First-principles data

According to r2SCAN+rVV10, adsorbed Br atom on the bare (0001) surface of cobalt (coverage of 1.19 nm⁻²) has a deformation energy of the substrate of 0.08 eV, an interaction energy of the strained adsorbate and surface in the distortion/interaction analysis of -3.76 eV, a nonlocal dispersion contribution to the adsorption energy of -0.22 eV, a zero-point energy change upon adsorption (ΔZPE) of 0.02 eV and a highest harmonic vibrational frequency of the adsorbate of 269 1/cm. At the DFT-LDA level, ZrO₂ (polar orthorhombic, No. 29) doped with La and Nb on 6.25% and 6.25% of the cation sites respectively ((001)-oriented film, ε = -2% (biaxial), one Zr₂₈La₂Nb₂O₆₄ special quasirandom structure, monodomain, x1 along the long cell axis, x3 along P referenced to fluorite) (remark: not checked against measurements) shows a d33,f along the film normal of -4.31 pm/V.